According to DFT-r2SCAN, CuAgCaCl4 (space group P2_1) has a crystallographic density D_x of 3.48 g/cc, an energy relative to the most stable decomposition products of 28 meV per atom and an E_coh of 3.51 eV per atom.

According to DFT-r2SCAN, Fe4GeP3 (space group Pm) has a volume per atom of 11.9 Å³/atom.

At the PBEsol+DMFT at 600 K with a fixed double counting, paramagnetic level, Ni4Fe5SrSi4 (space group I4/mcm) (double counting: fixed, bands: pbesol, kelvin: 600) shows a DMFT-calculated electronic gap of the paramagnet of 0.0 eV, a ratio of the DMFT effective mass to the band mass of 2.55, a Sommerfeld constant per formula unit calculated within DMFT of 135.3 mJ/(mol K²), a max. long-lived local moment m_z (DMFT, PM phase) of 1.33 μB and a largest instantaneous local magnetic moment along one axis from DMFT of 2.10 μB.

According to DFT-r2SCAN, Cs3AgO (space group Pm-3m) has a volume per atom of 40.3 Å³/atom.